DFT results

| Compound | Method | Remark | Harmonic heat capacity (500 K) [J/(g K)] | Harmonic heat capacity (600 K) [J/(g K)] |
|---|---|---|---|---|
| Si–H glass (54 at.% Si and 46 at.% H, 1.951 g/cm3) | r²SCAN+rVV10 | a learned potential made the glass | 1.18 | 1.25 |